Computed values

[DFT-PBEsol] BHoIr3 (space group No. 221): volume per atom = 14.5 Å3/atom
[DFT-r2SCAN] Ni2Fe3AlO8 (space group Imma): volume per atom = 10.1 Å3/atom
[r2SCAN+rVV10] Nb4P3N (space group R3m): crystallographic density Dx = 6.84 g/cm³, decomposition energy (negative if stable) = 93 meV/atom, cohesive energy Ec = 6.42 eV atom⁻¹, DOS at EF = 0.24 per eV per atom
[DFT-r2SCAN] B6CeFeMn (space group No. 55): ΔEf = -0.44 eV atom⁻¹
[DFT-r2SCAN] NbSeZr (space group No. 129): ΔEf = -0.95 eV atom⁻¹
[DFT-r2SCAN] CrCu8O4Ti15 (space group No. 166): volume per atom = 13.1 Å3/atom
[DFT-r2SCAN] LaRu2 (space group P63/mmc): magnetization M = 0.00 μB/atom
[DFT-r2SCAN] BiO6SbSn (space group No. 149): G = 66 GPa, modulus of elasticity = 172 GPa